First-principles data

[r²SCAN] MgZnSnF6 (space group P312) (remark: signs depend on the cell's orientation): piezoelectric charge coefficient d14 = -12.6 pC/N, piezoelectric charge coefficient d22 = -10.0 pC/N
[r²SCAN+rVV10 and r²SCAN] Ga₂Te₂Se (space group Cc, #9) (remark: signs depend on the cell's orientation): piezoelectric charge coefficient d31 = -0.6 pC/N, piezoelectric charge coefficient d32 = 1.5 pC/N, piezoelectric charge coefficient d33 = 1.6 pC/N, piezoelectric charge coefficient d35 = -3.7 pC/N